The (0001) surface of Ir2Rh in P-3m1 (13.2 Å film) was studied in LDA (remark: doubtful: it includes the strain energy of another functional's geometry), where its E_surf equals 2.85 J m-2.
In2TeSe in P-3m1, #164 was studied in SevenNet-0+D3(BJ) (machine-learned potential), where its bulk elastic modulus equals 29 GPa.
Within PBEsol, the (100) surface of Pb2CdS3 in Imm2 (6.3 Å film) is found to have an E_vac − EF of 4.33 eV.
Within PBEsol, P substituting for O (site 4 of 4) in RbSO4F in P-1 (1 in 16) is found to have a calculated energy gap between occupied and unoccupied states of 1.262 eV.